Calculated properties

CsCuF5 (space group Immm) | r2SCAN | ΔE_hull: 7 meV/atom | cohesive energy: 3.18 eV atom⁻¹ | density ρ: 4.27 g/cm^3
selenium monosulfide (SeS) (space group P212121, #19) | r2SCAN+rVV10 | Se 4p orbital occupancy per atom: 3.9 | centre of gravity of the occupied Se 4p states with respect to the top of the valence band: -3.45 eV | S 3p orbital occupancy per atom: 4.2 | centre of gravity of the occupied S 3p states with respect to the top of the valence band: -3.67 eV
Cu2GdGe2 (space group I4/mmm, #139) | r2SCAN | Gd 5d orbital occupancy per atom: 2.3 | occupied Gd 5d band centre relative to EF: -2.91 eV | Gd 4f orbital occupancy per atom: 7.1 | occupied Gd 4f band centre relative to EF: -5.56 eV | Cu 3d orbital occupancy per atom: 9.7 | occupied Cu 3d band centre relative to EF: -3.60 eV
CaMnAl11 (space group C2/m) | r2SCAN | shear modulus G: 43.8 GPa | modulus of elasticity in tension: 110 GPa | Poisson's coefficient ν: 0.26 | density ρ: 2.95 g/cm^3 | bulk modulus B: 75.6 GPa | universal anisotropy: 0.21
FrNaO4S (space group P21/m, #11) | r2SCAN | ΔE_hull: 15 meV/atom | density ρ: 4.51 g/cm^3 | SOC-corrected formation energy: -1.964 eV atom⁻¹
Co19O32Zn5 (space group R3m, #160) | r2SCAN+U shifted to the HSE06 gap | absorption threshold for vertical transitions at α = 1 μm⁻¹: 3.54 eV | calculated E_onset − Eg: 0.06 eV | absorption threshold for vertical transitions at α = 10 μm⁻¹: 3.73 eV | linear absorption coefficient (direct transitions, 589 nm): 0.00 per μm | ideal solar cell efficiency for a 0.5 μm thick absorber with direct absorption only: 1.1 %
Cd4Li8Sr (space group I4/mmm, #139) | r2SCAN | DOS at the Fermi level: 0.44 per eV per atom
Ga4V2Y (space group I4/mmm, #139) | r2SCAN (remark: metallic, and in good metals electrons carry most of the heat) | Pugh's ductility index (B/G): 1.42 | vl: 5.41 km/s | sound velocity vT (shear mode): 3.26 km/s | average sound velocity: 3.61 km/s | Debye characteristic temperature: 421 K | minimum lattice contribution to the thermal conductivity: 1.0 W m⁻¹ K⁻¹